DFT results

GGA-PBE run on BaPbRu2O6 (space group P4/mmm) finished: ρ_calc = 8.215 g/cc, nearest-neighbor distance averaged over all atoms = 2.169 angstrom, a-axis lattice constant = 4.020 angstrom, c-axis length = 8.039 angstrom, mean Pb-site bond distance (CN = 12) = 2.815 angstrom
GGA-PBE run on wolframite-type ScTaO4 (space group #13) finished: ρ_calc = 6.761 g/cc, nearest-neighbor distance averaged over all atoms = 1.962 angstrom, a-axis lattice constant = 4.828 angstrom, b-axis lattice constant = 5.740 angstrom, c-axis length = 5.140 angstrom, β angle of the conventional unit cell = 91.37 degrees